LiAgAl2Se4 (I-42m, tetragonal); PET-OMAD-S (machine-learned potential); average volume per atom 23.3 Å³/atom
Li2InGaO4 (I-4), at 3 GPa; r2SCAN meta-GGA; lowest ω_opt(Γ) (< 0 if imaginary) 153.7 cm-1
FePdRhGe (F-43m, cubic); DFT (PBEsol); near-Fermi-level density of states (DOS, window half-width ≈ 0.2 eV) 1.011 states/eV per atom; average band velocity magnitude at EF 2.536 10⁵ m/s; near-EF spin polarization -44.06 %; largest local magnetic moment (spin contribution) 2.972 μ_B
Be3CdS3Se (R3m, rhombohedral); DFT-LDA; me* 0.38 mₑ
ScNaS2 (R-3m); rSCAN (remark: doubtful: it includes the strain energy of another functional's geometry); formation energy from the elements -2.04 eV atom⁻¹
calcium selenate (CaSeO4) (Pmn21, orthorhombic); DFT-LDA; me* 0.57 mₑ
2H-silicon carbide (P63mc, hexagonal), +0.8% uniaxial strain along [1-100]; HSE06 hybrid DFT; computed minimum direct band gap 5.047 eV [measured: unstrained SiC (3C, F-43m): smallest direct gap 6.0 eV (298 K)]
MgCdTe2 (P-4m2, tetragonal), at 1 GPa; HSE06 hybrid DFT; average volume per atom 33.6 Å³/atom